Computed values

formula  symmetry  method  thermal pressure at 300 K (a) [MPa/K]  thermal pressure at 300 K (b) [MPa/K]  thermal pressure at 300 K (c) [MPa/K]
scandium germanide Sc5Ge3  P6_3/mcm, no. 193  r2SCAN  2.8  2.8  2.9
CrB-type NbB  -  r2SCAN  4.1  4.0  3.9
mackinawite (FeS)  P4/nmm  r²SCAN+rVV10  1.6  1.6  0.81
Cu2MgSiS4  Pmn2_1, no. 31  r2SCAN  2.2  2.4  2.1
wurtzite CdSe  P6_3mc, no. 186  r²SCAN+rVV10  0.52  0.52  0.49
copper beryllium gallium selenide CuBe2GaSe4  I-42m, no. 121  r2SCAN  1.9  1.9  2.0
CuBS2  I-42d, no. 122  r2SCAN  3.4  3.4  2.4
ordered In0.5Al0.5Sb  I-42d, no. 122  r²SCAN+rVV10  0.77  0.77  0.74
SrRu2P2  I4/mmm  r2SCAN  2.4  2.4  2.3
zinc oxide ZnO  -  r2SCAN  1.7  1.7  1.6
AlB2-type YB2  P6/mmm  r2SCAN  3.2  3.2  3.5
yttrium germanide Y5Ge3  P6_3/mcm, no. 193  r2SCAN  2.3  2.3  2.2
MoGe2  Pnma  r2SCAN  3.8  3.5  4.6
η-AuSn4  Ccce, no. 68  r2SCAN  3.9  3.1  3.7